Simulation summary

rhombohedral Zn2Ga2O5 (R3m), +1.5% biaxial strain in the (10-10) plane by DFT-r2SCAN (remark: without LO-TO splitting) => top zone-centre optical mode 694 cm⁻¹
trigonal ordered CuS0.25Se0.25Te0.5 (P3m1), +3% biaxial strain in the (10-10) plane by MACE-MPA-0 (machine-learned potential) (remark: without LO-TO splitting) => top zone-centre optical mode 246 cm⁻¹
hexagonal ordered Na0.5Li0.5Se (P-6m2) by DFT (LDA) (remark: without LO-TO splitting) => top zone-centre optical mode 246 cm⁻¹
cubic Mo6PtCu (Pm-3) by PET-OMAD-S (machine-learned potential) (remark: without LO-TO splitting) => top zone-centre optical mode 258 cm⁻¹
cubic LiScAuAl (F-43m) by PET-OMat-S (machine-learned potential) (remark: without LO-TO splitting) => top zone-centre optical mode 363 cm⁻¹
monoclinic Rb2KTlBr4 (P2/m), on the lattice of Rb2KTlI4 by DFT-r2SCAN (remark: without LO-TO splitting) => top zone-centre optical mode 87 cm⁻¹
tetragonal PbSe2 (I4/mcm), +1.5% biaxial strain in the (001) plane by DFT (LDA) (remark: without LO-TO splitting) => top zone-centre optical mode 259 cm⁻¹
cubic In3TaS4 (I-43m) by DFT-r2SCAN (remark: without LO-TO splitting) => top zone-centre optical mode 431 cm⁻¹